Calculated properties

At the r2SCAN meta-GGA level, Ta4N5 (space group #87) shows an atomic volume of 11.2 Å³ per atom.

At the r2SCAN meta-GGA level, Ag8ZnGa7O16 (space group #166) shows a B_0 of 157 GPa.